Computed values

formula, case, method, remark, length of the shortest adsorbate-to-surface Al-Cl bond [Å], largest Al-Cl bond length change upon adsorption [Å], largest Al-C bond length change upon adsorption [Å], largest C-H bond length change upon adsorption [Å]
"AlMeCl2 adsorbed on Si(100)-(2×1), with one Cl on each dimer atom", "coverage 0.85 per nm², intact", r²SCAN+rVV10, "at best metastable, as a reacted form is lower in r2SCAN+rVV10", 2.69, 0.016, 0.008, 0.002